Simulation summary

| crystal | space group | system | method | remark | result |
|---|---|---|---|---|---|
| cubic intermetallic VFe₄Au | F-43m | - | PBEsol | doubtful | lattice constant a 6.621 Å |
| trigonal intermetallic TiNiAl₂ | P3m1 | - | r²SCAN | - | lattice constant a 2.800 Å; lattice constant c 8.485 Å |
| Y2GeCl2 | - | sheet | r²SCAN | - | lattice constant a 4.077 Å; height between the outermost atoms 6.351 Å |
| Mg2NbRh4In | P4/mmm | Ga substituting for In, 1 in 4 | r²SCAN | - | lattice constant a 4.369 Å; lattice constant c 6.367 Å; mean distance from the doped site to its 14 nearest neighbours 2.862 Å; change in volume per atom -1.357 % |